{"formula": "monoclinic (P21/c) Hf0.5Zr0.5O2 with Sm on 6.25% of the cation sites and compensating vacancies on 1.56% of the O sites", "case": "stress-free, one quasi-random Hf15Zr15Sm2O63 cell", "xc": "DFT (LDA)", "mean static permittivity (at fixed strain)": 18.3, "lowest principal static permittivity (at fixed strain)": 15.4, "middle principal static permittivity (at fixed strain)": 18.8, "highest principal static permittivity (at fixed strain)": 20.6}
{"formula": "monoclinic hafnia", "sg": "P21/c", "case": "titanium–fluorine defect pair (Ti_Hf–F_i), in its lowest form at each charge", "xc": "hybrid DFT (HSE06)", "remark": "the supercell may bias an open shell's anisotropy; not checked against measurements", "transition level above the valence band top at a hydrostatic volume change of -1.5% (-1/-2) [eV]": 4.012, "transition level above the valence band top at a hydrostatic volume change of +1.5% (-1/-2) [eV]": 3.868, "transition level above the valence band top at -2% biaxial strain in the (001) plane (-1/-2) [eV]": 4.144, "transition level above the valence band top at -1% strain under uniaxial stress along [100] (-1/-2) [eV]": 3.996, "transition level above the valence band top at +1% strain under uniaxial stress along [100] (-1/-2) [eV]": 3.862}